Computed values

Cr2CoGe (F-43m) was studied in r2SCAN, where its elastic constant C11 equals 167 GPa, its elastic constant C12 equals 113 GPa and its elastic constant C44 equals 103 GPa. CsK2LiBr4 (Cmcm) was studied in HSE06, where its calculated direct band gap equals 5.59 eV, its calculated band gap with SOC equals 5.44 eV and its calculated lowest direct bandgap including spin-orbit interaction equals 5.44 eV.